DFT results

1. CsGeO6Cl (P312, #149), -1.6% uniaxial deformation along [11-20]: mBEEF electron effective mass 0.76 m₀
2. C5RuSe5 (C2/c), at 8 GPa: HSE06 electron effective mass 0.63 m₀
3. RaAg2SiS4 (I222, #23), +3.6% shear, axes [010] and [001]: HSE06 electron effective mass 0.25 m₀
4. C10H6Tl2F4N4 (C2/m, #12), under 3 GPa: GLLB-SC electron effective mass 1.67 m₀
5. magnesium zirconium trioxide (P4mm, #99): LDA+U electron effective mass 0.44 m₀
6. NaYSSe (R3m, #160): MGGAC electron effective mass 0.56 m₀
7. C5H9F4Hg2NO2 (P1, #1): rVV10 electron effective mass 1.32 m₀
8. wurtzite aluminium arsenide, -1% uniaxial deformation along [0001]: PBEsol (remark: doubtful) electron effective mass 0.31 m₀; vs measured: unstrained AlAs (zincblende, F-43m): electron mass = 0.35 m_e (X minimum)
9. C3H20N4O10 (Fmm2): PBEsol+D3 electron effective mass 0.65 m₀
10. CBrN (R3m): PBEsol+D3 electron effective mass 1.10 m₀
11. SrPtBr6 (R-3m, #166): TASK (remark: doubtful) electron effective mass 0.29 m₀
12. Lu3In3Se2S4 (P1, #1): PBEsol (remark: doubtful) electron effective mass 0.33 m₀
13. CsTlCu2Br4 (I222, #23): LDA (remark: doubtful) electron effective mass 5.00 m₀
14. MgSn2O3 (C2/m), -3% biaxial strain in the (001) plane, other dimensions held: HSE06+D3 electron effective mass 0.60 m₀
15. Ge2S3 (Pnma, #62): rev-vdW-DF2 (remark: doubtful: the gap is so narrow that the bands may be inverted) electron effective mass 0.67 m₀
16. Ag4CuCl5 (R3m, #160), +1.6% isotropic strain within the (0001) plane: GFN1-xTB (tight binding) electron effective mass 0.81 m₀
17. Ca2CN2H2 (P-3m1, #164): HSE06 electron effective mass 0.82 m₀
18. In4SnS4 (Pa-3, #205): BEEF-vdW electron effective mass 0.16 m₀
19. MnGa2S2Se2 (P1, #1): r²SCAN+rVV10 electron effective mass 0.70 m₀
20. CuAsO4 (C2/m, #12): MGGAC (remark: doubtful) electron effective mass 4.84 m₀
21. carborundum (P3m1, #156), -1% uniaxial deformation along [1-100]: LDA electron effective mass 0.35 m₀; vs measured: unstrained SiC (α, P63mc): electron mass = 0.62 m_e (weighted average over directions)
22. LuZn2SbO6 (R3): HSE06 electron effective mass 0.30 m₀
23. Sn5SSe3Te (I4mm, #107): LAK (remark: doubtful: the gap is so narrow that the bands may be inverted) electron effective mass 0.18 m₀
24. Al2Ga2S5Se (C2), +1.5% biaxial strain in the (001) plane: HSE06 (remark: doubtful) electron effective mass 0.14 m₀
25. Y3ScO6 (R-3, #148): r2SCAN electron effective mass 0.59 m₀
26. NaAuTeSe2 (C2/c): PBEsol electron effective mass 0.30 m₀
27. CoInAlSe4 (I-4, #82): PBEsol electron effective mass 0.97 m₀
28. Ni2CrTaO6 (R3, #146): OFR2 (remark: doubtful) electron effective mass 3.11 m₀
29. C5H5ClIN (P21/m, #11), -0.75% uniaxial deformation along [001]: r²SCAN+D3(BJ) (remark: doubtful) electron effective mass 2.72 m₀
30. ordered Cs1.5Li1.5As (R-3m, #166): rMGGAC electron effective mass 0.27 m₀
31. Cu2CdSiTe4 (Aem2): PBEsol (remark: doubtful: the gap is so narrow that the bands may be inverted) electron effective mass 0.06 m₀
32. carbon diselenide (Pa-3, #205), under 3 GPa: rVV10 (remark: doubtful) electron effective mass 1.68 m₀